{"compound": "La6Cu7ScO14", "space_group": "R-3", "method": "r²SCANh", "calculated band gap [eV]": 3.52}
{"compound": "B1 Hf2 O1", "space_group": "Fd-3m", "method": "DFT (r2SCAN)", "calculated band gap [eV]": 0.00}
{"compound": "Be4 N2 S1", "space_group": "Fd-3m", "method": "hybrid DFT (HSE06)", "calculated band gap [eV]": 4.66}
{"compound": "C20 N40 Sn1 Zn19", "space_group": "P1", "method": "hybrid DFT (HSE06)", "calculated band gap [eV]": 4.06}
{"compound": "Be1 O2 Zn1", "space_group": "Pna2_1", "method": "hybrid DFT (HSE06)", "calculated band gap [eV]": 4.78}
{"compound": "Ca2Pb3V3O12F", "space_group": "P63/m", "system": "no spin", "method": "DFT (r2SCAN)", "calculated band gap [eV]": 3.37}
{"compound": "S2 Si1", "space_group": "P4_2/nmc", "method": "an optimally tuned hybrid", "calculated band gap [eV]": 3.47}
{"compound": "H1 N1 Th1", "space_group": "R-3m", "method": "hybrid DFT (HSE06)", "calculated band gap [eV]": 2.67}
{"compound": "Al2 Sc1 Se4 Si1", "space_group": "P-3m1", "system": "start: r²SCAN", "method": "GW (G₀W₀@r²SCAN)", "calculated band gap [eV]": 2.18}
{"compound": "As3 Se6 Y7", "space_group": "C2/m", "method": "hybrid DFT (HSE06)", "calculated band gap [eV]": 0.51}
{"compound": "Mg1 O3 Pb1", "space_group": "R3c", "method": "hybrid DFT (HSE06)", "calculated band gap [eV]": 2.07}
{"compound": "In4 Sb3 Te1", "space_group": "P3m1", "method": "r²SCAN+rVV10", "calculated band gap [eV]": 0.00}